First-principles data

rev-vdW-DF2 predicts that the band of the O-H stretch of hydrogen-bonded OH bonded to Si (the 4th highest in wavenumber of 4 such; one mode per cell) at the reacting site before the step Si-O-H* + HfCl4 → Si-O-HfCl3* + HCl (earlier: SiCl4 binds at O-H and loses Cl as HCl, then H2O replaces the grafted group's Cl with OH, releasing HCl (three times)) on α-cristobalite SiO2(101) with 4.9 single silanols per nm² (1.6 nm² cell) has an average interatomic distance in the bonds that stretch of 0.993 Å.